Calculated properties

## orthorhombic Pd14CuBi [Amm2, #38]
BEEF-vdW results
density of states within about 0.4 eV of the Fermi level: 1.359 states/eV per atom

## orthorhombic lithium oxide (Li2O) [Pnma, #62], Ni replacing Li (3-fold site), 1 out of 32
DFT (PBEsol) results
substitution energy: 3.81 eV